VASP (PBE) gives Br/Cl co-terminated 3C-SiC(111) (Si face, θ_Br = 2/3, θ_Cl = 1/3) (remark: counted from the hydrogen-terminated face) an added surface stress of -8.34 N/m.